Crystal; Symmetry; System; Method; Remark; ΔEf [eV per atom]
V4C2GaSn; P-6m2, #187; -; MACE-MPA-0 (machine-learned potential); -; -0.46
ordered NiGe0.5Si0.5; Pmc21, #26; -; MACE-MPA-0 (machine-learned potential); -; -0.39
TaNaO2; P63/mmc, #194; -; DFT-LDA; -; -2.61
FeCs3S4; I4/mmm, #139; -; SCAN+rVV10; "not the ground state; doubtful: it includes the strain energy of another functional's geometry"; -0.89
CuIr2; P2/m, #10; -; MACE-MPA-0 (machine-learned potential); -; 0.14
TiW3S4Se4; P3m1; -; rVV10; -; -0.77
Ru2Mg2O7; Fd-3m, #227; -; DFT-LDA; doubtful: it includes the strain energy of another functional's geometry; -1.84
Ga2Ir2La; I4/mmm, #139; -; HSE06 hybrid DFT; -; -0.87
Cu2AgPt; P2/m, #10; -; MACE-MPA-0 (machine-learned potential); -; -0.01
HgPb3S2Se2; R3m, #160; -; DFT (PBEsol); -; -0.26
Pd5MoTe; P4/mmm, #123; -; MACE-MPA-0 (machine-learned potential); -; -0.11
ZrNi2As2; I4/mmm; -; DFT-LDA; -; -0.61
Pt2TiY; P4/mmm, #123; -; RPA@r2SCAN; -; -1.00
ordered Hf2PdAs0.75P0.25; Cm, #8; -; r2SCAN+rVV10; doubtful: it includes the strain energy of another functional's geometry; -0.89
ordered Mg0.5Cd0.25Zn0.25S; P3m1, #156; P3m1 chemical order, 30% hetero-pairs; DFT (PBEsol); -; -1.05
PtSnS4; C2/m, #12; -; RPA@r2SCAN; -; -0.56